{"compound": "(0001) face of wurtzite-structure ZnO after hydroxylation, carrying 5.6 OH bridges per nm²", "system": "surface Zn atom (bonded to 3 O, and to N of the adsorbate; 1.1 Å below the adsorbate-free surface's top heavy atom) beside the adsorbed product of the step O-In(NMe2)2* + H2O → O-In(NMe2)(OH)* + HNMe2 (earlier: In(NMe2)3 monomer binds at O-H and loses NMe2 as HNMe2), adsorbate coverage of 0.92 per nm²", "method": "PBEsol ΔSCF on r²SCAN+rVV10 geometries", "remark": "its lab check passed, but had no case like this; the slab has an unscreened polarization field; the slab's own field lowers the top's lines by roughly 0.2 eV against the substrate's; its calibration, in a metal, may not carry over; the product may have lower forms", "core-level Zn 2p3/2 binding energy (from the vacuum level of the adsorbate-free surface, calibrated to one measured line) [eV]": 1024.27}